First-principles data

SrAu3Ge (strontium gold germanide) (P4/nmm, no. 129); r2SCAN; shear modulus: 24 GPa; Young's modulus E: 65 GPa
LiCa3RuO6 (R-3c); r2SCAN; shear modulus: 64 GPa; Young's modulus E: 161 GPa